DFT results

- Si(110), with one H on each top Si atom, F atom (in F2HN, which has no bond to the surface; bonded to N; one of 2 alike) of reacted NF3 (split into F2HN (with H from the slab, with no bond to the surface) and F (on Si)), coverage 0.80 per nm²: PBEsol ΔSCF on r²SCAN+rVV10 geometries (remark: not checked against measurements; other products may be lower; less sure, as electrons probably drifted into a level that the hole pulls down) F 1s XPS chemical shift referenced to the F atom bonded to N in the free NF3 molecule -2.55 eV
- fluorine-on-oxygen substitutional defect in amorphous indium-gallium-zinc oxide (In:Ga:Zn molar ratio of 5:1:6), on a threefold-coordinated O site with Zn (1.90, 1.93 Å) and In (2.09 Å) neighbors in the pristine host: HSE06 (relaxed in HSE06) (remark: a learned potential made the glass; not checked against measurements; one site in one model; includes a lasting rearrangement of the glass) Fermi level, counted upwards from the conduction band minimum, at which the ion takes two electrons and parts into a neutral O vacancy and a distant ion (charge +1) 0.78 eV
- rhombohedral InGaZnO4 (R3m) with B substituting for 25% of the Zn (3.1×10²¹ dopants per cm³), host crystal with unmixed Ga and Zn layers at its undoped r2SCAN lattice constants, regularly spaced neutral dopants on sites with mirror symmetry only, without spin-orbit effects: DFT (r2SCAN) (remark: not checked against measurements; the host is distorted throughout the cell; another form is close in energy, and other methods may prefer it) Fermi energy measured from the bottom of the conduction band for rigid filling of the undoped host bands with as many electrons 1.979 eV, Fermi-level DOS of the undoped crystal in the rigid-band approximation (RBA) at the same electron density n 3.4e+21 per eV per cm³
- the aqueous cleavage of the Si-Ge bond of Si(OH)2F-GeH3 (a cluster model of SiGe) by F⁻, 3 further explicit waters, etchant at 1 mol/L, associative path: ωB97M-V/SMD//B3LYP-D4 (remark: this method missed its lab check) electronic energy ΔE of the product complex referenced to the free reactants -168.7 kJ/mol
- the gas-phase insertion MoOCl4 + GeH2 → MoO(GeH2Cl)Cl3: r²SCAN-D4//ωB97X-D3(BJ) (remark: the same calculation in ωB97M-V missed its lab check on transition metals' reaction enthalpies) enthalpy change from reactants to products at 298 K -209.8 kJ/mol
- melt-quenched amorphous InGaZnO4 (quench rate 3 K/ps), Ga atom (bonded to 4 O; 3.71 Å from the defect) at an O vacancy with one H 2.1 Å away (charge -1; as H on metal; the missing O was bonded to 2 In, 1 Ga and 1 Zn; the metals nearest to the vacant site are In at 1.3 Å, In at 2.1 Å, Ga at 2.3 Å, Zn at 2.7 Å and Ga at 3.4 Å): LAK on r²SCAN geometries (remark: such values missed their lab check; a learned potential made the glass; metals trap two of the electrons, and in HSE06 such forms are almost never as stable as charge +1) ⁷¹Ga quadrupole coupling C_Q (eQV_zz/h) 23.3 MHz
- gas-phase protolysis MoH2Cp2 + (CH3)3CNH2 → MoH((CH3)3CNH)Cp2 + H2: r²SCAN-D4//ωB97X-D3(BJ) (remark: the same calculation in ωB97M-V missed its lab check on activation energies) activation enthalpy ΔH‡ at 298 K for the singlet pathway from isolated reactants 264.6 kJ/mol
- GaAlSb2 (space group P-4m2), Zr on Ga's site, an ordered alloy: hybrid DFT (HSE06) (remark: this method missed its lab check) highest stable charge q 1 e, lowest charge state that is stable 0.00 e
- monoclinic HfO2 (space group P21/c), Nb on Hf's site next to interstitial H, net spin 0 μB at charge 0 and 1 μB at charge -1: DD-r²SCAN (remark: such values missed their lab check) energy released on relaxing charge state 0 from the equilibrium geometry of charge state -1 to its own 0.95 eV, Huang–Rhys factor S for relaxation in charge state 0 from the geometry of charge state -1 18, effective vibrational energy ħΩ of the charge 0 state along the 0/-1 configuration coordinate 46 meV, energy released on relaxing charge state -1 from the equilibrium geometry of charge state 0 to its own 0.95 eV, Huang–Rhys factor S for relaxation in charge state -1 from the geometry of charge state 0 18, effective vibrational energy ħΩ of the charge -1 state along the 0/-1 configuration coordinate 44 meV
- θ-alumina (space group C2/m, No. 12), hafnium–silicon complex (Hf_Al–Si_Al), lowest-energy structure taken separately for each charge: hybrid DFT (HSE06) (remark: not checked against measurements) relaxation volume ΔV_rel of the 0 charge state 13.2 Å^3, biaxial strain coefficient of the formation energy, (001) plane, tensile strain positive, charge state q = 0 -102 meV/%, formation energy change per unit tensile strain under [100] uniaxial stress, defect charge 0 45 meV/%
- amorphous indium-zinc oxide (5:1 In:Zn), O atom (bonded to 3 In; 1.79 Å from the defect) at interstitial H (charge +1; as a hydroxyl; nearest metals Zn at 2.4 Å, In at 2.6 Å, In at 2.7 Å, In at 3.0 Å and In at 3.1 Å): HSE06 on r²SCAN geometries (remark: such values missed their lab check; a learned potential made the glass) ¹⁷O C_Q 4.26 MHz
- substitutional Pt at the Zr site 1.1 Å below the Si-terminated ZrSi2(021) surface, lattice constants c < a < b: rev-vdW-DF2 (remark: this method missed its lab check on pure metals) energy to replace one zirconium atom with platinum using the elemental solids as reservoirs 1.40 eV, segregation energy E_seg with respect to the same type of site at a depth of 4.6 Å (negative if this site is favoured) -1.35 eV